Simulation summary

BuOH adsorbed on Ru(0001), with a quarter layer of O in hcp hollows (2×2), adsorbed without dissociation, 0.99/nm²
functional: rev-vdW-DF2
shortest bond from adsorbate O to surface Ru: 2.25 Å